DFT results

With HSE06 on r2SCAN geometries, we obtain for an O atom (neighbours Ga at 1.84 Å (which has 3 O), Zn at 1.93 Å (4 O), In at 2.10 Å (6 O); 3.04 Å from the defect) at an O vacancy (charge +1; the missing O was bonded to 2 Ga and 1 Zn; nearest metals Ga at 1.6 Å, Zn at 1.7 Å, Ga at 2.1 Å, Zn at 3.6 Å and Zn at 3.6 Å) in non-crystalline InGaZnO4 formed by cooling at 3 kelvin per picosecond (remark: not checked against measurements; a learned potential made the glass; this form is never the stable one in HSE06) an isotropic ¹⁷O hyperfine coupling of -39.8 MHz, a principal ¹⁷O hyperfine value (smallest in size) of -28.6 MHz, a principal ¹⁷O hyperfine value (middle in size) of -29.1 MHz and a principal ¹⁷O hyperfine value (largest in size) of -61.7 MHz.

Calculations on an O atom (neighbours Zn at 1.98 Å (which has 4 O), In at 2.01 Å (3 O), In at 2.11 Å (5 O); 3.01 Å from the defect) at an O vacancy (charge +1; the missing O was bonded to 3 In; nearest metals In at 1.7 Å, In at 2.2 Å, In at 2.3 Å, Ga at 3.1 Å and Zn at 3.4 Å) in amorphous mixed oxide of indium, gallium and zinc in the atomic proportions 2:3:1 with HSE06 on r2SCAN geometries (remark: not checked against measurements; a learned potential made the glass; this form is never the stable one in HSE06) yield an isotropic ¹⁷O hyperfine coupling of -42.8 MHz, a principal ¹⁷O hyperfine value (smallest in size) of -34.4 MHz, a principal ¹⁷O hyperfine value (middle in size) of -34.8 MHz and a principal ¹⁷O hyperfine value (largest in size) of -59.2 MHz.

With LAK on r2SCAN geometries, we obtain for an O atom (neighbours Ga at 1.84 Å (which has 4 O), Ga at 1.86 Å (4 O), Zn at 2.08 Å (5 O); 2.91 Å from the defect) at an O vacancy (charge +1; the missing O was bonded to 3 Ga and 1 Zn; nearest metals Ga at 1.7 Å, Ga at 2.0 Å, Ga at 2.4 Å, Zn at 2.6 Å and Ga at 3.6 Å) in amorphous In-Ga-Zn oxide (In:Ga:Zn = 1:4:1) (remark: not checked against measurements; a learned potential made the glass; this form is never the stable one in HSE06) an isotropic ¹⁷O hyperfine coupling of -30.7 MHz, a principal ¹⁷O hyperfine value (smallest in size) of -20.2 MHz, a principal ¹⁷O hyperfine value (middle in size) of -20.8 MHz and a principal ¹⁷O hyperfine value (largest in size) of -51.1 MHz.

With LAK on r2SCAN geometries, we obtain for an O atom (neighbours Ga at 1.85 Å (which has 3 O), Ga at 1.93 Å (5 O), Zn at 2.10 Å (4 O), Zn at 2.20 Å (4 O); 2.34 Å from the defect) at an O vacancy holding one H (charge 0; as H on metal; the missing O was bonded to 1 Ga and 3 Zn; nearest metals Ga at 1.7 Å, Zn at 2.1 Å, Zn at 2.1 Å, Zn at 2.5 Å and Ga at 3.2 Å) in amorphous ternary oxide containing gallium and zinc in a mole ratio of 1 to 5 (remark: not checked against measurements; a learned potential made the glass; this form is never the stable one in HSE06) an isotropic ¹⁷O hyperfine coupling of -61.3 MHz, a principal ¹⁷O hyperfine value (smallest in size) of -48.5 MHz, a principal ¹⁷O hyperfine value (middle in size) of -48.6 MHz and a principal ¹⁷O hyperfine value (largest in size) of -86.8 MHz.

Calculations on an O atom (neighbours Ga at 1.83 Å (which has 4 O), Zn at 1.97 Å (4 O), Zn at 2.10 Å (4 O), Zn at 2.25 Å (5 O); 2.92 Å from the defect) at an O vacancy (charge +1; the missing O was bonded to 1 Ga and 3 Zn; nearest metals Zn at 1.7 Å, Zn at 1.7 Å, Zn at 2.5 Å, Ga at 2.8 Å and Zn at 3.1 Å) in amorphous mixed oxide of indium, gallium and zinc in the atomic proportions 1:3:6 with r²SCAN (remark: not checked against measurements; a learned potential made the glass; this form is never the stable one in HSE06) yield an isotropic ¹⁷O hyperfine coupling of -51.9 MHz, a principal ¹⁷O hyperfine value (smallest in size) of -45.1 MHz, a principal ¹⁷O hyperfine value (middle in size) of -45.2 MHz and a principal ¹⁷O hyperfine value (largest in size) of -65.4 MHz.

With LAK on r2SCAN geometries, we obtain for an O atom (neighbours Ga at 1.83 Å (which has 3 O), Zn at 1.94 Å (4 O), Ga at 1.99 Å (5 O); 5.79 Å from the defect) at an O vacancy holding one H (charge 0; as H on metal; the missing O was bonded to 2 Ga and 1 Zn; nearest metals Zn at 1.9 Å, Ga at 1.9 Å, Ga at 2.3 Å, Zn at 3.3 Å and Ga at 3.3 Å) in amorphous ternary oxide containing gallium and zinc in a mole ratio of 1 to 1 (remark: not checked against measurements; a learned potential made the glass; this form is never the stable one in HSE06) an isotropic ¹⁷O hyperfine coupling of -35.6 MHz, a principal ¹⁷O hyperfine value (smallest in size) of -18.8 MHz, a principal ¹⁷O hyperfine value (middle in size) of -19.3 MHz and a principal ¹⁷O hyperfine value (largest in size) of -68.8 MHz.

With LAK on r2SCAN geometries, we obtain for an O atom (neighbours Ga at 1.93 Å (which has 5 O), Ga at 1.97 Å (4 O), Ga at 1.99 Å (5 O); 2.79 Å from the defect) at an O vacancy (charge +1; the missing O was bonded to 3 Ga; nearest metals Ga at 1.7 Å, Ga at 1.9 Å, Ga at 2.5 Å, Ga at 3.0 Å and Ga at 3.5 Å) in a-Ga2O3 (remark: not checked against measurements; a learned potential made the glass; this form is never the stable one in HSE06) an isotropic ¹⁷O hyperfine coupling of -49.4 MHz, a principal ¹⁷O hyperfine value (smallest in size) of -39.1 MHz, a principal ¹⁷O hyperfine value (middle in size) of -39.3 MHz and a principal ¹⁷O hyperfine value (largest in size) of -69.8 MHz.

With r²SCAN, we obtain for an O atom (neighbours Ga at 1.86 Å (which has 3 O), Ga at 1.88 Å (4 O), Zn at 1.97 Å (4 O); 2.98 Å from the defect) at an O vacancy (charge +1; the missing O was bonded to 2 Ga and 1 Zn; nearest metals Ga at 1.5 Å, Zn at 2.3 Å, Ga at 2.4 Å, Ga at 3.0 Å and Zn at 3.5 Å) in amorphous ternary oxide containing gallium and zinc in a mole ratio of 5 to 1 (remark: not checked against measurements; a learned potential made the glass; this form is never the stable one in HSE06) an isotropic ¹⁷O hyperfine coupling of -56.1 MHz, a principal ¹⁷O hyperfine value (smallest in size) of -47.7 MHz, a principal ¹⁷O hyperfine value (middle in size) of -48.1 MHz and a principal ¹⁷O hyperfine value (largest in size) of -72.5 MHz.

Calculations on an O atom (neighbours Ga at 1.79 Å (which has 3 O), Ga at 1.99 Å (5 O), In at 2.14 Å (5 O); 2.1 Å from the defect) at an O vacancy (charge +1; the missing O was bonded to 2 Ga and 1 Zn; nearest metals Zn at 2.0 Å, Ga at 2.3 Å, Ga at 2.4 Å, Ga at 3.0 Å and In at 3.4 Å) in amorphous mixed oxide of indium, gallium and zinc in the atomic proportions 1:3:2 with HSE06 on r2SCAN geometries (remark: not checked against measurements; a learned potential made the glass; this form is never the stable one in HSE06) yield an isotropic ¹⁷O hyperfine coupling of -70.0 MHz, a principal ¹⁷O hyperfine value (smallest in size) of -57.0 MHz, a principal ¹⁷O hyperfine value (middle in size) of -58.0 MHz and a principal ¹⁷O hyperfine value (largest in size) of -97.0 MHz.

Calculations on an O atom (neighbours In at 2.14 Å (which has 4 O), In at 2.28 Å (6 O), In at 2.32 Å (5 O), In at 2.32 Å (6 O); 2.75 Å from the defect) at an O vacancy (charge +1; the missing O was bonded to 2 In and 2 Zn; nearest metals Zn at 2.0 Å, In at 2.1 Å, In at 2.3 Å, Zn at 2.5 Å and In at 3.2 Å) in amorphous mixed oxide of indium, gallium and zinc in the atomic proportions 1:1:2 with HSE06 on r2SCAN geometries (remark: not checked against measurements; a learned potential made the glass; this form is never the stable one in HSE06) yield an isotropic ¹⁷O hyperfine coupling of -66.8 MHz, a principal ¹⁷O hyperfine value (smallest in size) of -57.0 MHz, a principal ¹⁷O hyperfine value (middle in size) of -58.1 MHz and a principal ¹⁷O hyperfine value (largest in size) of -85.2 MHz.

With r²SCAN, we obtain for an O atom (neighbours Ga at 1.87 Å (which has 3 O), Zn at 2.06 Å (4 O), In at 2.17 Å (5 O), Zn at 2.24 Å (4 O); 3.23 Å from the defect) at an O vacancy (charge +1; the missing O was bonded to 2 Ga and 1 Zn; nearest metals Ga at 1.6 Å, Zn at 2.2 Å, Ga at 2.7 Å, Zn at 2.9 Å and Ga at 3.4 Å) in amorphous mixed oxide of indium, gallium and zinc in the atomic proportions 2:1:2 (remark: not checked against measurements; a learned potential made the glass; this form is never the stable one in HSE06) an isotropic ¹⁷O hyperfine coupling of -27.5 MHz, a principal ¹⁷O hyperfine value (smallest in size) of -17.6 MHz, a principal ¹⁷O hyperfine value (middle in size) of -17.7 MHz and a principal ¹⁷O hyperfine value (largest in size) of -47.2 MHz.

With HSE06 on r2SCAN geometries, we obtain for an O atom (neighbours Ga at 1.88 Å (which has 4 O), In at 2.03 Å (4 O), In at 2.19 Å (5 O); 2.25 Å from the defect) at an O vacancy (charge +1; the missing O was bonded to 3 In and 1 Ga; nearest metals In at 1.9 Å, In at 2.1 Å, Ga at 2.4 Å, In at 2.6 Å and In at 3.8 Å) in amorphous ternary oxide containing indium and gallium in a mole ratio of 1 to 1 (remark: not checked against measurements; a learned potential made the glass; this form is never the stable one in HSE06) an isotropic ¹⁷O hyperfine coupling of -54.5 MHz, a principal ¹⁷O hyperfine value (smallest in size) of -45.3 MHz, a principal ¹⁷O hyperfine value (middle in size) of -45.5 MHz and a principal ¹⁷O hyperfine value (largest in size) of -72.6 MHz.

Calculations on an O atom (neighbours Zn at 1.96 Å (which has 4 O), In at 2.04 Å (5 O), In at 2.14 Å (5 O); 3.66 Å from the defect) at an O vacancy holding two H (charge +1; as two H on metals; the missing O was bonded to 2 In and 1 Zn; nearest metals Zn at 1.8 Å, In at 2.1 Å, In at 2.2 Å, In at 3.2 Å and In at 3.4 Å) in amorphous In-Zn oxide (In:Zn = 1:1) with LAK on r2SCAN geometries (remark: a learned potential made the glass; the structure isn't a minimum in HSE06; this form is never the stable one in HSE06) yield an isotropic ¹⁷O hyperfine coupling of -12.8 MHz, a principal ¹⁷O hyperfine value (smallest in size) of -2.1 MHz, a principal ¹⁷O hyperfine value (middle in size) of -2.3 MHz and a principal ¹⁷O hyperfine value (largest in size) of -33.9 MHz.

Calculations on an O atom (neighbours In at 2.12 Å (which has 5 O), In at 2.13 Å (3 O), Zn at 2.19 Å (5 O), In at 2.23 Å (6 O); 2.92 Å from the defect) at an O vacancy holding one H (charge 0; as H on metal; the missing O was bonded to 3 In; nearest metals In at 1.7 Å, Zn at 2.4 Å, In at 2.5 Å, Zn at 2.5 Å and Zn at 3.2 Å) in amorphous ternary oxide containing indium and zinc in a mole ratio of 2 to 1 with LAK on r2SCAN geometries (remark: not checked against measurements; a learned potential made the glass; the structure isn't a minimum in HSE06; it may ionize in a larger cell; this form is never the stable one in HSE06) yield an isotropic ¹⁷O hyperfine coupling of -24.6 MHz, a principal ¹⁷O hyperfine value (smallest in size) of -17.0 MHz, a principal ¹⁷O hyperfine value (middle in size) of -17.5 MHz and a principal ¹⁷O hyperfine value (largest in size) of -39.3 MHz.

With LAK on r2SCAN geometries, we obtain for an O atom (neighbours Ga at 1.91 Å (which has 3 O), Ga at 1.98 Å (4 O), Zn at 2.09 Å (4 O), Zn at 2.28 Å (4 O); 3.56 Å from the defect) at an O vacancy holding one H (charge 0; as H on metal; the missing O was bonded to 2 Ga and 1 Zn; nearest metals Ga at 1.7 Å, Ga at 2.1 Å, Zn at 2.2 Å, Ga at 3.1 Å and Ga at 3.3 Å) in amorphous ternary oxide containing gallium and zinc in a mole ratio of 2 to 1 (remark: not checked against measurements; a learned potential made the glass; it may ionize in a larger cell; this form is never the stable one in HSE06) an isotropic ¹⁷O hyperfine coupling of -120 MHz, a principal ¹⁷O hyperfine value (smallest in size) of -107 MHz, a principal ¹⁷O hyperfine value (middle in size) of -107 MHz and a principal ¹⁷O hyperfine value (largest in size) of -147 MHz.

Calculations on an O atom (neighbours Ga at 2.02 Å (which has 5 O), In at 2.07 Å (4 O), In at 2.11 Å (5 O); 2.94 Å from the defect) at an O vacancy (charge +1; the missing O was bonded to 4 In; nearest metals In at 2.1 Å, In at 2.2 Å, In at 2.4 Å, In at 2.5 Å and Ga at 3.4 Å) in amorphous In-Ga oxide (In:Ga = 2:1) with LAK on r2SCAN geometries (remark: not checked against measurements; a learned potential made the glass; it may ionize in a larger cell; this form is never the stable one in HSE06) yield an isotropic ¹⁷O hyperfine coupling of -62.0 MHz, a principal ¹⁷O hyperfine value (smallest in size) of -50.6 MHz, a principal ¹⁷O hyperfine value (middle in size) of -50.9 MHz and a principal ¹⁷O hyperfine value (largest in size) of -84.5 MHz.

Calculations on an O atom (neighbours Ga at 2.03 Å (which has 5 O), Ga at 2.07 Å (4 O), In at 2.13 Å (5 O), In at 2.24 Å (4 O); 2.48 Å from the defect) at an O vacancy holding one H (charge 0; as H on metal; the missing O was bonded to 3 In and 1 Ga; nearest metals Ga at 1.8 Å, In at 2.2 Å, In at 2.4 Å, In at 2.8 Å and Ga at 3.0 Å) in amorphous In-Ga oxide (In:Ga = 1:2) with LAK on r2SCAN geometries (remark: not checked against measurements; a learned potential made the glass; this form is never the stable one in HSE06) yield an isotropic ¹⁷O hyperfine coupling of -52.3 MHz, a principal ¹⁷O hyperfine value (smallest in size) of -43.3 MHz, a principal ¹⁷O hyperfine value (middle in size) of -43.8 MHz and a principal ¹⁷O hyperfine value (largest in size) of -69.8 MHz.

Calculations on an O atom (neighbours In at 2.04 Å (which has 5 O), In at 2.07 Å (3 O), In at 2.13 Å (5 O); 2.86 Å from the defect) at an O vacancy (charge +1; the missing O was bonded to 1 In and 2 Zn; nearest metals In at 1.7 Å, Zn at 2.1 Å, Zn at 2.7 Å, In at 3.6 Å and In at 3.6 Å) in amorphous ternary oxide containing indium and zinc in a mole ratio of 5 to 1 with HSE06 on r2SCAN geometries (remark: not checked against measurements; a learned potential made the glass; this form is never the stable one in HSE06) yield an isotropic ¹⁷O hyperfine coupling of -41.4 MHz, a principal ¹⁷O hyperfine value (smallest in size) of -30.8 MHz, a principal ¹⁷O hyperfine value (middle in size) of -31.4 MHz and a principal ¹⁷O hyperfine value (largest in size) of -62.1 MHz.

With HSE06 on r2SCAN geometries, we obtain for an O atom (neighbours Ga at 1.83 Å (which has 3 O), In at 2.16 Å (5 O), In at 2.29 Å (5 O); 2.95 Å from the defect) at an O vacancy (charge +1; the missing O was bonded to 3 In and 1 Ga; nearest metals Ga at 1.9 Å, In at 2.3 Å, In at 2.5 Å, In at 2.8 Å and In at 3.5 Å) in amorphous In-Ga-Zn oxide (In:Ga:Zn = 10:1:1) (remark: not checked against measurements; a learned potential made the glass; this form is never the stable one in HSE06) an isotropic ¹⁷O hyperfine coupling of -40.6 MHz, a principal ¹⁷O hyperfine value (smallest in size) of -28.2 MHz, a principal ¹⁷O hyperfine value (middle in size) of -28.6 MHz and a principal ¹⁷O hyperfine value (largest in size) of -64.9 MHz.

With r²SCAN, we obtain for an O atom (neighbours Ga at 1.86 Å (which has 4 O), Zn at 2.14 Å (5 O), In at 2.24 Å (5 O), In at 2.27 Å (5 O); 3.03 Å from the defect) at an O vacancy (charge +1; the missing O was bonded to 3 In; nearest metals In at 1.8 Å, In at 2.3 Å, In at 2.7 Å, In at 3.8 Å and In at 3.9 Å) in amorphous mixed oxide of indium, gallium and zinc in the atomic proportions 4:1:1 (remark: not checked against measurements; a learned potential made the glass; it may ionize in a larger cell; this form is never the stable one in HSE06) an isotropic ¹⁷O hyperfine coupling of -81.0 MHz, a principal ¹⁷O hyperfine value (smallest in size) of -70.0 MHz, a principal ¹⁷O hyperfine value (middle in size) of -71.0 MHz and a principal ¹⁷O hyperfine value (largest in size) of -101 MHz.

With HSE06 on r2SCAN geometries, we obtain for an O atom (neighbours Ga at 1.92 Å (which has 5 O), In at 2.15 Å (4 O), In at 2.21 Å (5 O), In at 2.38 Å (6 O); 3.55 Å from the defect) at an O vacancy holding one H (charge 0; as H on metal; the missing O was bonded to 1 In and 2 Zn; nearest metals Zn at 1.8 Å, Zn at 1.8 Å, In at 2.6 Å, Ga at 3.3 Å and Ga at 3.7 Å) in amorphous mixed oxide of indium, gallium and zinc in the atomic proportions 1:2:1 (remark: not checked against measurements; a learned potential made the glass; this form is never the stable one in HSE06) an isotropic ¹⁷O hyperfine coupling of -67.0 MHz, a principal ¹⁷O hyperfine value (smallest in size) of -50.0 MHz, a principal ¹⁷O hyperfine value (middle in size) of -50.0 MHz and a principal ¹⁷O hyperfine value (largest in size) of -101 MHz.

Calculations on an O atom (neighbours Ga at 1.86 Å (which has 5 O), Ga at 1.93 Å (5 O), In at 2.16 Å (4 O); 3.34 Å from the defect) at an O vacancy (charge +1; the missing O was bonded to 2 In and 1 Ga; nearest metals In at 1.9 Å, Ga at 2.2 Å, In at 2.2 Å, Zn at 3.8 Å and In at 3.9 Å) in amorphous In-Ga-Zn oxide (In:Ga:Zn = 2:1:1) with LAK on r2SCAN geometries (remark: not checked against measurements; a learned potential made the glass; this form is never the stable one in HSE06) yield an isotropic ¹⁷O hyperfine coupling of -22.6 MHz, a principal ¹⁷O hyperfine value (smallest in size) of -13.7 MHz, a principal ¹⁷O hyperfine value (middle in size) of -13.9 MHz and a principal ¹⁷O hyperfine value (largest in size) of -40.2 MHz.

Calculations on an O atom (neighbours Ga at 1.93 Å (which has 5 O), Zn at 1.97 Å (4 O), Zn at 2.05 Å (4 O); 2.64 Å from the defect) at interstitial H (charge 0; as H on metal; nearest metals Zn at 1.7 Å, Zn at 1.7 Å, Zn at 2.6 Å, Zn at 2.8 Å and Zn at 3.1 Å) in amorphous mixed oxide of indium, gallium and zinc in the atomic proportions 2:1:3 with HSE06 on r2SCAN geometries (remark: a learned potential made the glass; this form is never the stable one in HSE06) yield an isotropic ¹⁷O hyperfine coupling of -24.7 MHz, a principal ¹⁷O hyperfine value (smallest in size) of 4.3 MHz, a principal ¹⁷O hyperfine value (middle in size) of 4.6 MHz and a principal ¹⁷O hyperfine value (largest in size) of -82.9 MHz.

Calculations on an O atom (neighbours In at 2.23 Å (which has 6 O), In at 2.36 Å (6 O), Zn at 2.38 Å (5 O), In at 2.39 Å (4 O), In at 2.40 Å (6 O); 2.5 Å from the defect) at an O vacancy (charge +1; the missing O was bonded to 2 In and 2 Zn; nearest metals In at 1.7 Å, In at 2.1 Å, Zn at 2.4 Å, Zn at 2.7 Å and Zn at 2.9 Å) in amorphous mixed oxide of indium, gallium and zinc in the atomic proportions 5:1:6 with HSE06 on r2SCAN geometries (remark: not checked against measurements; a learned potential made the glass; it may ionize in a larger cell; this form is never the stable one in HSE06) yield an isotropic ¹⁷O hyperfine coupling of -46.9 MHz, a principal ¹⁷O hyperfine value (smallest in size) of -34.6 MHz, a principal ¹⁷O hyperfine value (middle in size) of -34.9 MHz and a principal ¹⁷O hyperfine value (largest in size) of -71.0 MHz.

With r²SCAN, we obtain for an O atom (neighbours Zn at 1.93 Å (which has 4 O), Zn at 1.95 Å (3 O), Zn at 1.95 Å (3 O), In at 2.22 Å (5 O); 2.48 Å from the defect) at an O vacancy (charge +1; the missing O was bonded to 1 In and 3 Zn; nearest metals Zn at 2.0 Å, Zn at 2.2 Å, In at 2.4 Å, Zn at 2.8 Å and Zn at 3.4 Å) in amorphous In-Zn oxide (In:Zn = 1:3) (remark: not checked against measurements; a learned potential made the glass; it may ionize in a larger cell; this form is never the stable one in HSE06) an isotropic ¹⁷O hyperfine coupling of -76.0 MHz, a principal ¹⁷O hyperfine value (smallest in size) of -66.0 MHz, a principal ¹⁷O hyperfine value (middle in size) of -66.0 MHz and a principal ¹⁷O hyperfine value (largest in size) of -97.0 MHz.

With LAK on r2SCAN geometries, we obtain for an O atom (neighbours Ga at 1.84 Å (which has 4 O), Ga at 1.92 Å (6 O), In at 2.14 Å (6 O); 2.31 Å from the defect) at interstitial H (charge 0; as H on metal; nearest metals Ga at 2.2 Å, In at 2.8 Å, Ga at 2.8 Å, Ga at 3.0 Å and Ga at 3.1 Å) in amorphous In-Ga oxide (In:Ga = 1:5) (remark: a learned potential made the glass; the structure isn't a minimum in HSE06; this form is never the stable one in HSE06) an isotropic ¹⁷O hyperfine coupling of -35.5 MHz, a principal ¹⁷O hyperfine value (smallest in size) of -25.1 MHz, a principal ¹⁷O hyperfine value (middle in size) of -25.1 MHz and a principal ¹⁷O hyperfine value (largest in size) of -56.3 MHz.